formula & case & theory & Hirshfeld charge on La [e] & Hirshfeld charge of the monatomic H ligand on the La center [e] & least positive Hirshfeld charge on one ethylmethylamido ligand [e] & most positive Hirshfeld charge on one ethylmethylamido ligand [e] \\
\hline
gaseous LaH(NEtMe)2 & name: bis(ethylmethylamido)hydridolanthanum & ωB97X-D3(BJ) & 0.78 & -0.31 & -0.26 & -0.22 \\